DFT results

According to vdW-DF-cx, hexagonal NaNbSe2 (P6_3/mmc, #194) (+2.4% (0001) biaxial strain) has a directionally averaged hole effective mass (harmonic mean) of 0.735 m_0, a strain energy Es of 10.98 meV/atom and an average of the two in-plane principal stresses (tension taken as positive) of 3.476 GPa.